Computed values

the dissociation of adsorbed CF3 into adsorbed CF2 and F on W(110) was studied in harmonic transition-state theory on RPBE//rev-vdW-DF2 (remark: further bonds break past the saddle), where its log10(kf/s⁻¹) at 200 °C equals 12.9, its log10(kf/s⁻¹) at 300 °C equals 12.8, its log10(kf/s⁻¹) at 400 °C equals 12.8 and its log10 of the site-normalized backward rate constant in s⁻¹ at unit coverages, 300 °C equals 4.1. Within harmonic transition-state theory on optB88-vdW//rev-vdW-DF2, the reaction Cu(dmap)2* → Cu(CH3N(CH3)CH2CH(CH2)O)(dmap)* + H* on Al-terminated θ-CuAl2(001) precovered with 5.5 CH3 per nm² (1.83 nm² cell, dmap: 1-dimethylamino-2-propoxide) (remark: the same calculation in rev-vdW-DF2 missed its lab check on clean surfaces' barriers; the surface itself rearranges; the layer rearranges into a higher form than its reference, and a lower one may exist; may be too fast, as any rise to the separated fragments isn't counted) is found to have a log10(kf/s⁻¹) at 200 °C of -3.5, a log10(kf/s⁻¹) at 300 °C of -0.6, a log10(kf/s⁻¹) at 400 °C of 1.4 and a log10(reaction probability per collision from the gas) at 300 °C, site blocking by the layer ignored of 0.0.